Task: estimate the r2SCAN+rVV10 result for CdBe4Te5(100) [I-4m2].
Answer: surface energy 0.49 J/m2

Q: What does r2SCAN+rVV10 give for the (0001) surface of CuGeAsS [R3m]?
A: The surface energy is 0.49 J/m2.

Task: estimate the r2SCAN meta-GGA result for the (001) surface of Ta2V3Si3 [Ibam].
Answer: surface energy 2.44 J/m2

Task: estimate the r2SCAN meta-GGA result for YZnGe(11-28) [P63/mmc].
Answer: surface energy 1.30 J/m2

Q: What does r2SCAN meta-GGA give for NdVGe3(10-10) [P63/mmc]?
A: The surface energy is 1.15 J/m2.

Task: estimate the r2SCAN meta-GGA result for La2AgIn3(01-12) [P3m1].
Answer: surface energy 0.89 J/m2

Q: What does r2SCAN meta-GGA give for Ca2Eu2In2N(001) [I41/amd]?
A: The surface energy is 0.76 J/m2.

Task: estimate the r2SCAN+rVV10 result for 4H-CdBr2(0001).
Answer: surface energy 0.11 J/m2